Computed values

With GW (G0W0@r2SCAN), we obtain for CoSn(BO3)2 (R-3) a calculated minimum direct band gap of 4.51 eV, a calculated Eg^SOC of 4.28 eV, a separation of the spin-resolved valence band edges Ev↑ and Ev↓ of 0.88 eV, a magnitude of the conduction-band-edge exchange splitting of 0.17 eV, a quasi-particle pole strength at the valence band top of 0.72 and a Z_CBM of 0.83.

Calculations on La2RuOsP2O2 (P-4m2) with r2SCAN yield an orbital-resolved DOS at EF for La 5d (eV⁻¹ per La atom) of 0.079, an orbital-resolved DOS at EF for La 4f (eV⁻¹ per La atom) of 0.017, an orbital-resolved DOS at EF for Ru 4d (eV⁻¹ per Ru atom) of 0.51, an orbital-resolved DOS at EF for Os 5d (eV⁻¹ per Os atom) of 0.43, an orbital-resolved DOS at EF for P 3p (eV⁻¹ per P atom) of 0.15 and an orbital-resolved DOS at EF for O 2p (eV⁻¹ per O atom) of 0.019.

Calculations on ZnNb4Te8 (F-43m) with r2SCAN+rVV10 yield a volume per atom of 26.9 Å^3/atom.

With r2SCAN, we obtain for CaPd5Au6 (Cmmm) a Vzz(Ca) of 0.37 ×10²¹ V/m², a calcium electric field gradient (EFG) asymmetry parameter of 0.43, a magnitude of e²qQ/h at the Ca site of 0.365 MHz and a max. NQR freq. (Ca) of 0.077 MHz.

With r2SCAN, we obtain for TiAu4Al (C2/m) (remark: metallic, and in good metals electrons carry most of the heat) a B/G ratio of 3.37, a compressional wave velocity of 3.93 km s⁻¹, a transverse wave speed cT of 1.81 km s⁻¹, a Debye velocity of 2.04 km s⁻¹, a Debye temperature θD of 238 K and a theoretical minimum κL of 0.64 W/(m·K).

Calculations on Ag2AuSiS4 (I-42m) with r2SCAN yield an unscreened intraband plasma energy of 2.05 eV, an unscreened plasma energy (minimum over polarisation directions) of 1.24 eV, a lowest plasmon energy of 16.18 eV, a solar absorptance of an opaque sample of 76 %, a luminous transmittance of a 10 nm thick film of 83 % and a hyperbolic bandwidth of 0.00 eV.

With r2SCAN, we obtain for HfZr3C2Se2 (P3m1) a ρλ along the worst axis of 57.7 ×10⁻¹⁶ Ω m².

Calculations on Sr2Ag15Zn2 (R-3m) with r2SCAN yield a perceptual lightness L* of 94, a CIELAB red-green coordinate a* of 0.00, a CIE b* of 3 and a colour coordinate C* (CIELAB) of 3.

Calculations on Sr3Th2PuAs6 (C2/m) with r2SCAN+rVV10 yield a mean atoms-in-molecules (AIM) basin volume for Sr of 19.8 Å^3, a mean atoms-in-molecules (AIM) basin volume for Th of 23.3 Å^3, a mean atoms-in-molecules (AIM) basin volume for Pu of 21.6 Å^3 and a mean atoms-in-molecules (AIM) basin volume for As of 36.4 Å^3.

With r2SCAN, we obtain for Tm2Ru3Ge5 (Ibam) a formation energy from the elements of -0.66 eV atom⁻¹.

Calculations on Pd6Zn2Bi (C2/m) with r2SCAN yield a reflectivity at 450 nm of 55 %, a reflectivity at 550 nm of 61 %, a reflectivity at 633 nm of 66 % and a reflectivity at 650 nm of 66 %.

With r2SCAN, we obtain for Pd2Ga (P6_3/mmc) (remark: metallic, and in good metals electrons carry most of the heat) a B/G ratio of 6.01, a compressional wave velocity of 4.41 km s⁻¹, a transverse wave speed cT of 1.63 km s⁻¹, a Debye velocity of 1.85 km s⁻¹, a Debye temperature θD of 225 K and a theoretical minimum κL of 0.71 W/(m·K).

With r2SCAN, we obtain for BaZn2Ga (Amm2) a bulk elastic modulus of 44 GPa.

With r2SCAN+U, we obtain for Ba2Nb3WO12 (R-3m) a net spin moment of 0.00 μ_B/atom.

With r2SCAN, we obtain for ScPd15Zn4 (P4/mmm) a volume-specific absorption cross-section σ_abs/V of a small sphere in H₂O (400–700 nm) of 16 μm²/μm³ and a volume-specific absorption cross-section σ_abs/V of a small sphere in H₂O (700–1350 nm) of 5.6 μm²/μm³.

With r2SCAN, we obtain for Ba2CuO4 (I4/mmm) a plasma frequency ωp of 3.10 eV, a root-mean-square Fermi velocity of 4.02 ×10⁵ m/s, a bulk resistivity × electron mean free path of 25.1 ×10⁻¹⁶ Ω m², a lowest Drude plasma frequency of 0.79 eV, a largest principal value of ωp of 3.76 eV and a figure of merit ρλ along the optimal transport axis of 18.1 ×10⁻¹⁶ Ω m².